Q: What does PET-OMat-S (machine-learned potential) give for HfGeSi4N8 (space group Pm) (remark: doubtful: the cell and its end members may not have kept one structure)?
A: The energy of mixing from GeSi2N4 and HfSi2N4 in the P21/m structure is 35.22 meV/atom.